First-principles data

- tetragonal TaNi7As2 in I4/mmm: DFT (r2SCAN) mean atomic volume 12.8 Å³/atom
- stannite CCdTS in I-42m, germanium on the sulfur site, 1 in 16: DFT (r2SCAN) (remark: doubtful: the moment doesn't fit the electron count, so bands are partly filled on this k-mesh) computed gap between the highest occupied and lowest unoccupied levels 0.000 eV
- monoclinic Hf2TiS5Se in Cm: DFT (LDA) (remark: doubtful: it includes the strain energy of another functional's geometry) formation enthalpy -1.54 eV atom⁻¹
- tetragonal SrPd2Si2 in I4/mmm: r2SCAN-L electronic DOS in a window of about ±0.2 eV centered on the Fermi energy 0.572 states/eV per atom
- hexagonal neptunium tribromide in P63/m: HISS computed E_gap 4.08 eV
- monoclinic MgY2HfO6 in P21/c, fluorine on the oxygen site (site 3 of 3), 1 in 24: DFT (r2SCAN) net magnetic moment of the simulation cell (spin only) 1 Bohr magnetons, maximum site-projected spin moment 0.211 Bohr magnetons
- tetragonal Ti2VGe2(101) slab in P4/mbm, 7.7 Å film: rev-vdW-DF2 (remark: doubtful: it includes the strain energy of another functional's geometry) E_surf 2.17 J m-2
- Ti2Co5Ag3 in P3m1, Cd substituting for Ag (site 1 of 3), 11.1% Cd: DFT (PBEsol) lattice parameter a 2.657 Å, length of lattice vector c 22.16 Å, mean distance between the dopant and its 12 nearest neighbours 2.710 Å, lattice volume change on a per-atom basis 0.521 %